1. Li2BiSeBr3 (space group R3m): r2SCAN+D4 electron effective mass for density of states calculations 0.66 m_0, smallest splitting between the lowest and next conduction bands near the conduction band minimum 1.18 eV, electron effective mass in the lightest direction 0.26 m_0, effective electron mass mn* in the direction of largest mass 16.4 m_0, splitting between the lowest and next conduction bands at the conduction band minimum 1.28 eV, valence-band DOS effective mass 6.68 m_0
2. SrSc2ZrS6 (space group P-31m): HSE06 computed direct gap Eg^dir 2.77 eV
3. Ba3Ga2N4 (space group Pnna), temperature: 300: Boltzmann equation in r2SCAN r2SCAN BTE lattice thermal conductivity at room temperature, averaged over x, y and z 1.98 W m-1 K-1, lowest directional κL at room temperature (r2SCAN) 1.41 W m-1 K-1, κL,max/κL,min (r2SCAN, 300 K) 2.2, mean relative phonon linewidth at room temperature (r2SCAN) 2.5 %, wave-like tunneling fraction of the lattice thermal conductivity at room temperature from the Boltzmann transport equation with r2SCAN 20 %
4. K2Be(CO3)2 (space group C2): r²SCAN (remark: without LO-TO splitting) highest Γ-point phonon frequency 1587 cm⁻¹